DFT results

## CaNiN (calcium nickel nitride) (space group #131), (101) single crystal, in-plane transport perpendicular to [010], fully diffuse surface scattering (p = 0)
r²SCAN + a Boltzmann size-effect model results
remark: not checked against measurements; its bulk resistivity comes from a calculation that missed its lab check
electrical resistivity as a 5 nm thin film at 295 K: 371 μΩ-cm
electrical resistivity as a 10 nm thin film at 295 K: 245 μΩ-cm
electrical resistivity as a 20 nm thin film at 295 K: 173 μΩ-cm

## NiZnSb (space group #216), (110) single crystal, in-plane transport perpendicular to [1-10], fully diffuse surface scattering (p = 0)
r²SCAN + a Boltzmann size-effect model results
remark: not checked against measurements; its bulk resistivity comes from a calculation that missed its lab check
electrical resistivity as a 5 nm thin film at 295 K: 14.8 μΩ-cm
electrical resistivity as a 10 nm thin film at 295 K: 11.5 μΩ-cm
electrical resistivity as a 20 nm thin film at 295 K: 9.69 μΩ-cm